Calculated properties

Cs₃RbC₄O₄ (Amm2) was studied in hybrid DFT (HSE06), where its calculated band gap equals 3.47 eV.
Hf_Ti (site 1 of 3) in Ti₅Rh₃ (P4/mmm) (1 in 20) was studied in MACE-MPA-0 (machine-learned potential), where its substitution energy equals -0.05 eV.
The (101̄0) surface plane of TaFeB (P6̄2m) (5.1 Å film) was studied in DFT (r2SCAN), where its net magnetic moment equals 0.61 μB per atom.
Within PET-OMat-S (machine-learned potential), a neutral Se vacancy in SnZnSeTe (Cm) (36-atom cell, from the pure elements) (remark: doubtful: it includes the strain energy of another functional's geometry) is found to have a formation energy of 1.61 eV.
Pb_Au in AuCuIn₂Te₄ (I4̄2m) (1 in 5) was studied in mBEEF (remark: doubtful: it includes the strain energy of another functional's geometry), where its substitution energy equals 0.64 eV.
Within WC, Si_Al (site 2 of 5) in MgLa₂Al₇ (P4̄m2) (1 in 28) is found to have a density of states within about 0.4 eV of the Fermi level of 0.476 states/eV per atom.
TaNb₂Ru₅ (Pbam) was studied in hybrid DFT (HSE06), where its density of states within about 0.4 eV of the Fermi level equals 0.329 states/eV per atom.
Within DFT (r2SCAN), In_Al (next to 1 As and 3 Sb) in Al₄PAsSb₂ (P3m1) (1 in 36) is found to have a lattice constant a of 4.151 Å, a lattice constant c of 13.70 Å, a mean distance from the doped site to its 4 nearest neighbours of 2.698 Å and a change in volume per atom of 0.530 %.
Within PBEsol+DMFT, Ru_Fe (site 1 of 3) in Fe₅Ga₃ (Cmmm) (5% Ru) is found to have a largest lasting moment of a d shell in the paramagnet of 2.009 μB and a largest instantaneous moment of a d shell of 2.416 μB.
The (101) surface plane of La₅Ag₄Cu (P4/mmm) (14.5 Å film) was studied in r2SCAN+rVV10, where its surface energy equals 1.11 J/m².
Cu_Nb in Cr3Si-type Nb₃Si (1 in 24) was studied in DFT (r2SCAN), where its lattice constant a equals 5.084 Å, its mean distance from the doped site to its 14 nearest neighbours equals 2.964 Å and its change in volume per atom equals -0.831 %.
Li₂ScSbS₄ (P2/m) was studied in BLYP, where its volume equals 20.8 Å³ per atom.
The (001) surface plane of Pd₆Al₅ (Immm) (12.9 Å film) was studied in v2-sregTM, where its work function equals 4.82 eV.
The (101̄0) surface plane of PtB (P3̄m1) (8.0 Å film) was studied in MS-B86bl, where its calculated band gap equals 0.00 eV.
P_Se (2-fold site) in PbSe₃ (Pnma) (1 in 24) was studied in DFT (r2SCAN), where its lattice constant a equals 8.693 Å, its lattice constant b equals 7.563 Å, its lattice constant c equals 7.169 Å, its mean distance from the doped site to its 2 nearest neighbours equals 2.251 Å and its change in volume per atom equals -1.250 %.
Within DFT (r2SCAN), the (100) surface plane of RuNi₄Al₅ (C2/m) (11.8 Å film) is found to have a mean distance to the nearest neighbour of 2.426 Å, a distance between the film's outermost nuclei of 10.56 Å and a shortest distance between two atoms of 2.333 Å.
In experiments on GaN (2H, P63mc), the band gap is 3.4 eV. rock salt GaN (Fm3̄m) was studied in HSE12, where its calculated widest gap near the Fermi level equals 2.405 eV and its calculated gap between filled and empty levels equals 2.405 eV.
Al₄SnGeTe₂ (I4̄) was studied in MS2 (remark: doubtful: it includes the strain energy of another functional's geometry), where its energy of mixing from Al2GeTe and Al2SnTe in the I-42d structure equals 6.757 meV/atom.
The (112̄0) surface plane of Cd₂ZnSe₃ (P3m1) (10.5 Å film) was studied in hybrid DFT (HSE06), where its ionization potential equals 6.25 eV.
Within hybrid DFT (HSE06), Ta₄W₂Mo₃ (P3̄m1) is found to have a density of states within about 0.4 eV of the Fermi level of 0.549 states/eV per atom.
SbAs3Ag4Se8 (R-3m) was studied in DFT (r2SCAN), where its formation energy equals -0.11 eV per atom.
Within DFT (PBEsol), EuCo₂P₂ (I4/mmm) is found to have a density of states within about 0.2 eV of the Fermi level of 1.092 states/eV per atom, a spin polarisation near the Fermi level of 62.40 % and a largest spin moment on one atom of 6.582 μB.
Within PET-OMat-S+D3(BJ) (machine-learned potential), BaSrZrS₂Te₂ (Cmcm) (remark: doubtful: the cell and its end members may not have kept one structure) is found to have an energy of mixing from Ba2ZrS2Te2 and Sr2ZrS2Te2 in the I4/mmm structure of 4.354 meV/atom.
AgBGeO₄ (I4̄) was studied in HLE17 (remark: doubtful), where its hole mass (harmonic mean over directions) equals 2.729 m_e.